| Crystal | System | Functional | Remark | Result |
|---|---|---|---|---|
| oxygen vacancy near the a-HfO₂/a-In₃GaZn₂O₈ interface | 6.6 Å from interface 2 in a-In₃GaZn₂O₈, coordinated by 1 Ga, 1 In and 1 Zn | HSE06 | one site in one model; a metastable level; the defect moves or rebonds away from this site; a nearby site is lower; a lower state of another sort isn't counted; this method missed its lab check; includes rebonding | E − EV of amorphous In₃GaZn₂O₈ for the vertical +1 → 0 transition 2.78 eV; E − EV of amorphous In₃GaZn₂O₈ for the vertical 0 → +1 transition 0.40 eV; 1D configuration coordinate offset ΔQ, charge states +1/0 17.5 amu^½ Å |
| hydrogen interstitial near the heterointerface of an amorphous Al₂O₃ film on amorphous In₃GaZn₂O₈ | host a-Al₂O₃, depth from interface 2: 0.5 Å, bonded neighbors: 1 O at q = +1, 1 In and 1 Zn at q = -1 | HSE06 | one site in one model; one charge is only metastable; its depth differs with its charge; this method missed its lab check; includes rebonding | E − EV of amorphous In₃GaZn₂O₈ for the vertical 0 → +1 transition 0.14 eV; structural relaxation energy after vertical charging, q = 0 to q = +1 5.74 eV; 1D configuration coordinate offset ΔQ, charge states +1/0 14.6 amu^½ Å |